First-principles data

1. tetragonal Nb3Ga2 (space group P4/mbm), dilute limit of Po doping: r2SCAN heat of solution of Po on Ga's site 1.73 eV, heat of solution of Po on Ga's site at saturation 2.26 eV, change of volume by one atom of Po on Ga's site 12.0 Å³, binding energy of Po on Ga's site with a vacancy 1.56 eV